Calculated properties

| Formula | Symmetry | Method | Mean interband ε″ (800–2500 nm) |
|---|---|---|---|
| Ca2Ni2GaC | Immm | r2SCAN meta-GGA | 13 |